Calculated properties

formula, case, functional, remark, "log10 r (r in s⁻¹ per free site), from the gas phase at 1 Torr and 400 °C", "log10 r (r in s⁻¹ per free site), from the gas phase at 1 Torr and 600 °C", "log10 r (r in s⁻¹ per free site), from the gas phase at 1 Torr and 800 °C", "log10 r (r in s⁻¹ per free site), from the gas phase at 1 Torr and 1000 °C", "log₁₀ of the first-order rate constant for reaction from the adsorbed state, in s⁻¹, at 400 °C", "log₁₀ of the first-order rate constant for reaction from the adsorbed state, in s⁻¹, at 600 °C"
H-terminated Si(001)-(2×1) under +1.5% biaxial strain, "reaction Ge2H6(g) + H* → GeH3* + GeH4(g) (exchange with a surface group; the molecule's Ge atom gives one of its own H atoms to the leaving group, and takes the surface's) at a surface Si atom, lateral cell area of 2.44 nm²", transition-state theory on r²SCAN+rVV10, not checked against measurements, -6.6, -4.2, -2.7, -1.7, 2.0, 4.7